Task: estimate the DFT-LDA result for K2HgSnS4 (C2).
Answer: hole mass (harmonic mean over directions) 2.259 m_e

Q: What does MGGAC give for C2ClNO (P-1) (remark: doubtful)?
A: The hole mass (harmonic mean over directions) is 5.925 m_e.

Task: estimate the r²SCAN result for alpha-PbO2-type stannic oxide (-1.5% (100) biaxial strain) (remark: doubtful).
Answer: hole mass (harmonic mean over directions) 1.595 m_e

Q: What does GGA-PBEsol give for Cd5ZnS3Se3 (P3m1) (-1.5% (10-10) biaxial strain)?
A: The hole mass (harmonic mean over directions) is 0.233 m_e, the energy relative to the unstrained cell is 3.140 meV/atom and the mean in-plane stress, positive in tension is -1.187 GPa.